Simulation summary

* monoclinic Cu2SiTe3 in #9: HSEsol total magnetic moment per atom 0.00 μ_B/atom
* trigonal K4Hf5O12 in #164: HSE06 total magnetic moment per atom 0.00 μ_B/atom
* orthorhombic Dy3Cu4Sn4 in #71: r2SCAN (remark: 4f moments left out) total magnetic moment per atom 0.00 μ_B/atom
* rhombohedral Hf6InN in #148: r2SCAN total magnetic moment per atom 0.00 μ_B/atom
* orthorhombic Ca4NiGa3 in #25: r²SCAN+rVV10 total magnetic moment per atom 0.00 μ_B/atom
* orthorhombic La2Ni2Cd in #65: r2SCAN total magnetic moment per atom 0.00 μ_B/atom
* triclinic Cu3Nb2O8 in #2: r²SCANh total magnetic moment per atom 0.00 μ_B/atom
* monoclinic Pr4Mg3Ru2 in #10: r2SCAN (remark: 4f moments left out; the magnetic order is undecided) total magnetic moment per atom 0.05 μ_B/atom